DFT results

| crystal | symmetry | case | functional | result |
|---|---|---|---|---|
| Ni4LaGe2 | I4/mcm | - | PBEsol | minimum optical phonon frequency ω_min at the Γ point (imaginary modes negative) 62.81 1/cm |
| Pb2ScNaO6 | R3 | neutral Pb vacancy defect (site 1 of 2), periodic cell with 30 atoms | PBEsol | total spin moment m_s of the cell 4 Bohr magnetons; max. atomic spin moment m_s 0.962 Bohr magnetons |